Compound & Symmetry & System & Theory & Result \\
\hline
MgMn$_{2}$Rh$_{3}$ & P4/mmm & - & r2SCAN+rVV10 & density of states N(E) averaged over approximately E$_{F}$ ± 0.2 eV 0.900 states/eV per atom; spin polarization near the Fermi level 61.88 %; largest on-site spin moment 3.768 μB \\
BaCaSb & P4/nmm & (100) surface, 9.9 Å film & PBEsol & density of states N(E) averaged over approximately E$_{F}$ ± 0.2 eV 1.261 states/eV per atom \\
La$_{4}$As$_{2}$TeS & Imma & (110) surface plane, 12.2 Å thick film & HISS & density of states N(E) averaged over approximately E$_{F}$ ± 0.2 eV 0.294 states/eV per atom \\
Zr$_{3}$RhNi$_{2}$Ga$_{3}$ & P$\bar{6}$2m & (10$\bar{1}$0) surface plane, 12.0 Å thick film & r2SCAN+rVV10 & density of states N(E) averaged over approximately E$_{F}$ ± 0.2 eV 0.724 states/eV per atom \\
LaIrNi$_{2}$ & R3m & - & PBEsol & density of states N(E) averaged over approximately E$_{F}$ ± 0.2 eV 0.748 states/eV per atom; Fermi-surface average of v$_{F}$ 3.002 10⁵ m/s; G$_{VRH}$ 37.27 GPa; Young's modulus E in the Hill approximation 100.5 GPa; single-crystal elastic constant C11 246.1 GPa; single-crystal elastic constant C12 72.11 GPa \\
InAu$_{2}$SnBi & C2/m & - & HSE06 & density of states N(E) averaged over approximately E$_{F}$ ± 0.2 eV 0.362 states/eV per atom \\
SrYO & C2/m & (110) surface plane, 7.8 Å thick film & HISS & density of states N(E) averaged over approximately E$_{F}$ ± 0.2 eV 0.611 states/eV per atom \\
RhPt2Ni2Al5 & - & (110) film, about 8 Å thick (on the ordered crystal's own axes), with Co for the outermost Pt & HSE06 & density of states N(E) averaged over approximately E$_{F}$ ± 0.2 eV 0.248 states/eV per atom; spin polarization near the Fermi level 7.21 %; largest on-site spin moment 1.716 μB \\
Li$_{2}$CdGe & Fm$\bar{3}$m & (110) surface plane, 6.7 Å thick film & PBEsol & density of states N(E) averaged over approximately E$_{F}$ ± 0.2 eV 0.417 states/eV per atom \\
half-Heusler HfRuSb & - & (110) surface plane, 8.8 Å thick film & HISS & density of states N(E) averaged over approximately E$_{F}$ ± 0.2 eV 0.640 states/eV per atom \\
YZnGa3 & I4mm & (100) surface, 12.5 Å film & r2SCAN & density of states N(E) averaged over approximately E$_{F}$ ± 0.2 eV 0.253 states/eV per atom \\
BaIr$_{2}$Sn$_{2}$ & P4/nmm & (100) surface plane, 4.5 Å thick film & optB88-vdW & density of states N(E) averaged over approximately E$_{F}$ ± 0.2 eV 0.592 states/eV per atom \\